DFT results

I-42m Cu2HgSiTe4(110) on R3m Sb2TeSe2(0001) | r²SCAN+rVV10 | work of separation: 0.27 J/m² | shortest distance across: 2.55 Å
MoSi2(001)/Si(110) contact with Sn dopant atoms on interfacial Si sites, 1.59 x 10^14 cm^-2 | HSE06 (remark: the contact is strongly strained; an idealized interface; the same calculation in r2SCAN failed its lab check) | energy relative to the main interface site (in place of Si, in the interior of Si): 0.59 eV | energy relative to the main interface site (in place of Si, in the second atomic layer of Si): 0.42 eV | energy relative to the main interface site (in place of Si, in the first atomic layer of Si): 0.00 eV | energy relative to the main interface site (in place of Si, in the interior of MoSi2): 1.85 eV